At the PBEsol level, tetragonal RuIr6Ni (P4/mmm, no. 123) shows a lowest optical phonon at the zone centre (negative if imaginary) of 110.8 cm⁻¹.
At the SevenNet-0 (machine-learned potential) level, tetragonal Y2AsP (P4/mmm, no. 123) shows a lowest optical phonon at the zone centre (negative if imaginary) of 85.09 cm⁻¹.
At the PET-OMat-S (machine-learned potential) level, rhombohedral SrCoF6 (R-3m, no. 166) shows a lowest optical phonon at the zone centre (negative if imaginary) of -62.23 cm⁻¹.
According to PET-OMat-S (machine-learned potential), orthorhombic TaTi2C (Cmmm, no. 65) has a lowest optical phonon at the zone centre (negative if imaginary) of 153.8 cm⁻¹.
At the PBEsol level, Fr4CuBr3 (Cmmm) shows a lowest optical phonon at the zone centre (negative if imaginary) of 19.68 cm⁻¹, an onset of strong absorption (10 per μm) of 2.447 eV, a reflectance at 589 nm of 14.72 %, a refractive index at 589 nm of 2.245, an extinction coefficient at 589 nm of 0.000 and a refractive index at 193 nm of 1.825.
At the SevenNet-0 (machine-learned potential) level, orthorhombic TaV3Au8 (Immm, no. 71) shows a lowest optical phonon at the zone centre (negative if imaginary) of -34.54 cm⁻¹.
According to vdW-DF3-opt2, SrCa2N2 (P-3m1) has a lowest optical phonon at the zone centre (negative if imaginary) of 85.73 cm⁻¹.
According to SevenNet-l3i5 (machine-learned potential), tetragonal MnNi6In (P4/mmm, no. 123) has a lowest optical phonon at the zone centre (negative if imaginary) of 106.4 cm⁻¹.
According to PET-OMat-S (machine-learned potential), AlCoNi2C (P4/mmm) has a lowest optical phonon at the zone centre (negative if imaginary) of 99.26 cm⁻¹.
According to MACE-MPA-0 (machine-learned potential), orthorhombic PtNi4 (Immm, no. 71) has a lowest optical phonon at the zone centre (negative if imaginary) of 97.25 cm⁻¹.
At the MACE-MPA-0 (machine-learned potential) level, trigonal ZnMnF6 (P312, no. 149) shows a lowest optical phonon at the zone centre (negative if imaginary) of 123.1 cm⁻¹.
According to PET-OMat-S (machine-learned potential), cubic SrMgZrVO6 (F-43m, no. 216) has a lowest optical phonon at the zone centre (negative if imaginary) of -245.8 cm⁻¹.
At the PET-OMat-S (machine-learned potential) level, trigonal AuNi2InSb (P3m1, no. 156) shows a lowest optical phonon at the zone centre (negative if imaginary) of 59.04 cm⁻¹.
According to SevenNet-l3i5 (machine-learned potential), Zn4SSeTe2 (P-4m2) has a lowest optical phonon at the zone centre (negative if imaginary) of 46.85 cm⁻¹.
According to PET-OMAD-S (machine-learned potential), Sr2Cu2SnGe3 (Amm2) has a lowest optical phonon at the zone centre (negative if imaginary) of 43.24 cm⁻¹.
At the PBEsol level, monoclinic Sr2CdPBi (P2_1/m, no. 11) shows a lowest optical phonon at the zone centre (negative if imaginary) of 28.35 cm⁻¹.